Simulation summary

Hf5ZrSn2Ge (space group Amm2, orthorhombic), +1.2% strain applied along the [010] axis by SevenNet-0 (machine-learned potential) => E_strain 0.543 meV per atom, axial stress under uniaxial loading (tensile positive) 0.693 GPa
W6Mo3Cr3C7N5 (space group P1, triclinic), (001)-plane biaxial strain: -0.5% by MACE-MPA-0 (machine-learned potential) => E_strain 1.003 meV per atom, avg. in-plane stress (+ = tension) -3.287 GPa
ε-tantalum nitride (space group P-62m, hexagonal), +3% [1-100] uniaxial strain, lateral dimensions fixed by MACE-MPA-0 (machine-learned potential) => E_strain 13.06 meV per atom, axial stress under uniaxial loading (tensile positive) 11.83 GPa
Au2InBi2 (space group P21/m, monoclinic), (100)-plane biaxial strain: +1.6% by SevenNet-0 (machine-learned potential) (remark: doubtful: it relaxed to a cell whose proportions differ from the given one's by over 8%) => E_strain 1.356 meV per atom, avg. in-plane stress (+ = tension) 0.485 GPa
Sn2S3Se (space group P3m1, trigonal), (0001)-plane biaxial strain: +2% by r²SCAN+D3(BJ) => E_strain 8.439 meV per atom, avg. in-plane stress (+ = tension) 2.821 GPa
Ca2V3O8 (space group C2/m, monoclinic), (001)-plane biaxial strain: +1.5% by SevenNet-l3i5 (machine-learned potential) => E_strain 2.573 meV per atom, avg. in-plane stress (+ = tension) 2.167 GPa
Bi2GeO5 (space group Cmc21, orthorhombic), +3% (001) biaxial strain, out-of-plane dimension fixed by GGA-PBEsol => E_strain 13.91 meV per atom, avg. in-plane stress (+ = tension) 4.892 GPa
Mg3Nb6O11 (space group P-3m1, trigonal), (0001)-plane biaxial strain: -2.25% by r²SCAN => E_strain 15.29 meV per atom, avg. in-plane stress (+ = tension) -9.057 GPa
ZnInGeAs3 (space group Cm, monoclinic), (001)-plane biaxial strain: -3% by MACE-MPA-0 (machine-learned potential) => E_strain 11.11 meV per atom, avg. in-plane stress (+ = tension) -2.378 GPa
MoWSi4 (space group P4/nmm, tetragonal), +2% (001) biaxial strain, out-of-plane dimension fixed by r²SCAN (remark: doubtful) => E_strain 17.37 meV per atom
MgHg3S4 (space group R3m), -1% uniaxial strain along [1-100] by TM => E_strain 0.248 meV per atom, axial stress under uniaxial loading (tensile positive) -0.309 GPa
Nb2VNi (space group Ama2, orthorhombic), +0.8% strain applied along the [010] axis by PET-MAD-S 1.6 (machine-learned potential) => E_strain 0.495 meV per atom, axial stress under uniaxial loading (tensile positive) 1.257 GPa
IrNi3Ge2Si2 (space group Pm), +2.4% uniaxial strain along [001] by PET-OMat-S (machine-learned potential) => E_strain 2.756 meV per atom, axial stress under uniaxial loading (tensile positive) 2.739 GPa
MgTiFe4 (space group F-43m), +1% uniaxial strain along [111] by EAM (force field) => E_strain 0.897 meV per atom, axial stress under uniaxial loading (tensile positive) 2.034 GPa
beta-TeO2 (space group Pbca), -4.5% biaxial strain in the (001) plane, other dimensions held by MACE-MPA-0+D3(BJ) (machine-learned potential) => E_strain 27.63 meV per atom, avg. in-plane stress (+ = tension) -6.939 GPa
ZrTaMo4 (space group Cmmm, orthorhombic), shear strain of +3.6% between the [010] and [001] directions by EAM (force field) => E_strain 6.698 meV per atom, shear stress component 3.578 GPa